According to PBEsol ΔSCF on r2SCAN+rVV10 geometries, a surface Co atom (bonded to 9 Co, and to O of the adsorbate; 0.2 Å above the adsorbate-free surface's top heavy atom; one of 2 alike) beside intact adsorbed O3 on bare (0001)-oriented cobalt surface (coverage 1.19 per nm²) (remark: at best metastable, as a reacted form is lower; about the mean of a spin-split line) has a Co 2p3/2 core-level shift with respect to the substrate line of 0.06 eV.
At the PBEsol ΔSCF on r2SCAN+rVV10 geometries level, a surface Co atom (bonded to 7 Si, and to W of the adsorbate; 0.7 Å below the adsorbate-free surface's top heavy atom) beside intact adsorbed WOCl4 on bare CoSi2(111), ending in a Si-Co-Si trilayer (coverage 0.91 per nm²) (remark: its lab check passed, but had no case like this; partly dissociated, with a bond stretched by over 18%; at best metastable, as a reacted form is lower) shows a Co 2p3/2 core-level shift with respect to the substrate line of -0.01 eV.